Crystal & Symmetry & Case & Functional & Remark & Result \\
\hline
Al(iPr-amd)(C2H5) adsorbed on Al-terminated θ-CuAl2(001) & - & iPr-amd: N,N'-diisopropylacetamidinate & optB88-vdW//rev-vdW-DF2 & the same calculation in rev-vdW-DF2 missed its lab check & reaction energy to form it from solid aluminum and gaseous CH₄, NH₃ and H₂ 5.29 eV \\
amorphous Si₃N₄ with surface densities of 4.3 NH₂ and 4.3 NH per nm² & - & trimethoxy(phenyl)silane adsorbed, cell footprint 1.16 nm² & optB88-vdW//r2SCAN+rVV10 & not checked against measurements; one patch of a glass that a learned potential made; the reference surface relaxed to a lower form; the slab has a lower form & molecular ΔE_ads (negative for binding) -1.19 eV \\
[Cd(H₂O)₇]²⁺ + C₂H₈N₂ = [Cd(C₂H₈N₂)(H₂O)₄]²⁺ + 3 H₂O (aqueous) & - & ligand, in any protonation state: ethylenediamine & DLPNO-CCSD(T)/CBS//B3LYP-D4 plus ωB97M-V/SMD solvation with no outer waters & the same calculation in ωB97M-V/SMD missed its lab check; the method's mean absolute error on like measurements is 9.5 log units & lg K for complex formation at 25 °C 13.1 \\
metal-insulator-metal stack (amorphous HfO₂, TaN(001) electrodes, O excess of 4.8 atoms/nm²) & - & interstitial O (2.2 Å into the amorphous HfO2 from the electrode's outer plane; nearest its centre are O at 0.0 Å, Ta at 2.0 Å and Hf at 2.0 Å) in a stack & PBEsol on r2SCAN geometries & atoms' shifts narrowly missed their lab check; one small model of the interface; the stack has a lower, rebuilt form & Ta 4f ΔBE due to the defect (initial state, single atom, r = 3.4 Å from the defect centre) 0.10 eV; N 1s ΔBE due to the defect (initial state, single atom, r = 3.6 Å from the defect centre) -0.01 eV; Ta 4f ΔBE due to the defect (initial state, single atom, r = 3.6 Å from the defect centre) 0.08 eV \\
α-cristobalite SiO₂(101) surface with 4.9 single silanol groups per nm² & - & Mg atom (in Cl3HfMgO; bonded to O, and to 4 O of the surface) of the adsorbed product of the step Mg-O-H* + HfCl4 → Mg-O-HfCl3* + HCl (earlier: MgCp2 binds at O-H and loses Cp as CpH, then H2O replaces the grafted group's Cp with OH, releasing CpH), 0.61 nm⁻² coverage & r2SCAN on r2SCAN+rVV10 geometries & the product may have lower forms & initial-state Bader charge of Mg (no core hole) 1.70 e; net Bader charge of the core-ionized magnesium atom, core-hole charge included 2.35 e; change in adsorbate Bader electron population from the ground state to the core-hole state (overestimates electron transfer) 0.23 \\
gas-phase reaction Cr(CO)5(NCMe) → Cr(CO)5 + MeCN & - & NCMe: acetonitrile & a collision-limit estimate on ωB97M(2)//PBE0-D3(BJ) & not checked against measurements & log10 of an upper bound on the high-pressure rate constant in s⁻¹ at 200 °C 2.7; log10 of an upper bound on the high-pressure rate constant in s⁻¹ at 300 °C 5.5; log10 of an upper bound on the high-pressure rate constant in s⁻¹ at 400 °C 7.4 \\
amorphous InGaZnO4 with 6.9 OH per nm² & - & surface Ga atom (bonded to 4 O, and to C of the adsorbate; 0.9 Å below the adsorbate-free surface's top heavy atom) beside intact adsorbed InCp, coverage 0.86 per nm² & HSE06 ΔSCF on r2SCAN+rVV10 geometries & its lab check passed, but had no case like this; one small patch, and a learned potential made the glass; the surface is metastable, as it has a lower form; partly dissociated, with a bond stretched by over 18% & Ga 2p3/2 BE shift from the substrate signal 0.08 eV \\
cubic Ge & Fd-3m, cubic & relaxed [111] tensile loading at a fixed hydrostatic pressure of 4 GPa, with the pressurized crystal as the stress and strain reference & r²SCAN & - & lateral strain ε_lat parallel to [1-10] at 1% axial extension -0.2 %; lateral strain ε_lat parallel to [1-10] at 2.5% axial extension -0.4 %; lateral strain ε_lat parallel to [1-10] at 5% axial extension -0.8 %; lateral strain ε_lat parallel to [1-10] at 7.5% axial extension -1.0 %; lateral strain ε_lat parallel to [1-10] at 10% axial extension -1.3 %; lateral strain ε_lat parallel to [1-10] at 12.5% axial extension -1.5 % \\
Co(iPr-dad)2 adsorbed on Co/Si-terminated CoSi(100) precovered with 20.5 Co per nm² & - & 1.56 nm² cell, iPr-dad: 1,4-diisopropyl-1,4-diazabutadiene & rev-vdW-DF2 & this method missed its lab check on clean surfaces; it binds differently on the clean surface & adsorption energy penalty vs. the clean surface (positive = weaker binding) -2.41 eV \\
gas-phase reaction ReCp(CO)2(CNMe) → ReCp(CO)2 + CNMe & - & CNMe: methyl isocyanide & a collision-limit estimate on CCSD(T)//PBE0-D3(BJ) & not checked against measurements & log10 of an upper bound on the high-pressure rate constant in s⁻¹ at 200 °C -13.3; log10 of an upper bound on the high-pressure rate constant in s⁻¹ at 300 °C -7.9; log10 of an upper bound on the high-pressure rate constant in s⁻¹ at 400 °C -4.1 \\
polar o-HfO₂ co-doped with cation-site Nb (3.12%) and anion-site N (1.56%) & - & unstressed, one Hf₃₁NbO₆₃N SQS, uniform polarization inversion, polar → tetragonal → reversed polar & r²SCAN & the same calculation in r2SCAN+rVV10 missed its lab check; real films switch at far lower fields & intrinsic Ec from the steepest slope of the path (forward) 19.1 MV/cm; backward intrinsic coercive field (maximum-slope estimate from the switching path) 20.0 MV/cm \\
pseudomorphic In0.5Ga0.5As on InP(001) & - & mean line of the regular In atoms inside the InP in a stack & HSE06 ΔSCF & one small model of the interface; the alloy is an ordered stand-in; includes this model's interface dipole & In 3d binding energy shift relative to the average inside the In₀.₅Ga₀.₅As layer 0.15 eV \\
Si_ad on Si-terminated C40-VSi₂(10-10) & - & outermost atoms shifted to the lowest-energy configuration found without enlarging the as-cut cell & RPBE & the same calculation in r2SCAN missed its lab check on pure metals' adatoms; its lowest form is Si vacancy plus 2 × Si adatom; this form of the face wouldn't be stable in equilibrium & migration energy Em for motion along [010] 0.96 eV; migration energy in the [010] direction referenced to the lowest metastable state on the path 0.63 eV; E‡ for migration parallel to [010], relative to the unreconstructed defect configuration 0.63 eV \\
w-AlN(0001) capacitor (Mo(110) electrodes, shorted, V = 0) & - & 12 cation layers, mismatch taken up by straining the bcc Mo, abrupt interfaces, no domain walls & PBEsol on r2SCAN+rVV10 geometries & the same calculation in HSE06 missed its lab check & electron barrier Φe at the interface with negative bound polarization charge 1.86 eV; electron SBH at the interface on the head side of the polarization vector 2.45 eV; p-type SBH (polarization away from the interface) 2.37 eV; p-type Schottky barrier with polarisation pointing towards the interface 1.78 eV \\
hcp Hf & P63/mmc & r2SCAN structure & r2SCAN + Boltzmann transport with a constant mean free path & this method missed its lab check; the bands' parts of the mean Hall coefficient nearly cancel, so unequal scattering could change even its sign & apparent carrier conc. n_Hall at 295 K (from magnitude of avg. RH) 4.43 ×10²² cm⁻³; 295 K Hall mobility per nm of MFP 1.00 cm² V⁻¹ s⁻¹ \\
initially bare bixbyite In2O3(111), after adsorbing 4.5 H per nm² & - & 1.78 nm² cell & rev-vdW-DF2//r2SCAN+rVV10 & a rebuilt layer, which a real surface needn't reach; electrons probably enter the slab's conduction band, so it's sensitive to the cell and method & change in vacuum level on surface modification, aligned to the potential in the slab interior -0.86 eV \\
the reactant complex of the gas-phase reaction HfCpCl3 + SiF(OH)(OSiH3)2 → Hf(OSiF(OSiH3)2)CpCl2 + HCl & - & singlet; second reactant: a molecular model of a silanol beside a fluoride; surface modeled: silica & ωB97X-D3(BJ) & - & H–Cl distance (bond formed in the reaction) 2.33 Å; hydrogen-chlorine bond order from Mayer analysis for the bond that the reaction forms 0.07 \\
W_Hf at the 180° domain wall on (010) in polar orthorhombic Hf₀.₅Zr₀.₅O₂ (space group Pca2_1) & - & Pbca-like DW, reversed tetragonal mode, in-register polar layers, c-layered cations, q = +2, defect at nonpolar parent position (0, 0, 0), ADW = 53 Å² per defect, DW motion via the through-cation-plane O path & LDA on r2SCAN+rVV10 geometries & not checked against measurements; uncorrected for its images' field, which can attract the wall & domain-wall step barrier through the defect, easier direction 0.978 eV; domain-wall step barrier through the defect, harder direction 0.988 eV; overall energy barrier for the domain wall to pass the defect, easier direction 1.043 eV; Ea for domain-wall motion past the defect (overall, hard direction) 1.044 eV \\
a-SiN:H with 20 at.% H (Si₄₄N₆₂H₂₆ model) & - & reaction Si-N + NH3 → Si-NH2 + H-N of one molecule with one Si-N bond, min. found across such bonds & PBE0-D3(BJ) on r2SCAN+rVV10 geometries & barely checked against measurements; the glass is a bond-switching model; probably about 0.2 eV too low, to judge by coupled cluster on molecules; includes a lasting rearrangement of the glass & energy of the transition state with respect to the separated reactants (free molecule and glass) 0.09 eV \\
oxygen in-diffusion at Rh(110) & - & 1.6 × 10¹⁴ O atoms/cm², migration from the most favorable site no deeper than 2.15 Å to the most favorable one 2.15–4.3 Å deep & BEEF-vdW + harmonic transition-state theory on rescaled rev-vdW-DF2 geometries and vibrations & - & log10 k (k in s⁻¹) at 200 °C 0.4; log10 k (k in s⁻¹) at 300 °C 2.6; log10 k (k in s⁻¹) at 400 °C 4.2 \\
Ta2Se3 & P21/m & r2SCAN structure, axes b < a < c & r2SCAN + SOC + Boltzmann transport with a constant mean free path & not checked against measurements & Δρ⊥/ρ0 (orbital, averaged over three axes, Bλ = 100 T·nm) 2.6 %; Δρ⊥/ρ0 (orbital, averaged over three axes, Bλ = 1000 T·nm) 89 %; orbital Δρ∥/ρ0 averaged over three axes at Bℓ = 100 T·nm 1.4 %; orbital Δρ∥/ρ0 averaged over three axes at Bℓ = 1000 T·nm 35 % \\
cubic ScRu₃C & Pm-3m, cubic & - & RPBE & not checked against measurements & ρ₀λ product (constant mean free path approximation) 12.6 ×10⁻¹⁶ Ω m² \\
the gas-phase dissociative ionization e⁻ + GaCl(OMe) → GaCl + OCH3⁺ (rearranged) + 2 e⁻ & - & - & r2SCAN-D4//ωB97X-D3(BJ) & not checked against measurements & thermodynamic threshold energy at 0 K 8.94 eV \\
pristine RuAl (110) facet & - & surface Ru atom (bonded to H, 6 Al and 4 Ru, and to P of the adsorbate; 0.1 Å above the adsorbate-free surface's top heavy atom; one of 2 alike) beside reacted PH3 (split into HP (on Ru) and 2 × H (on Ru)), 1.00 nm⁻² coverage & r2SCAN on r2SCAN+rVV10 geometries & other products may be lower & initial-state Bader charge of Ru (no core hole) -1.40 e; net Bader charge of the core-ionized ruthenium atom, core-hole charge included -1.34 e \\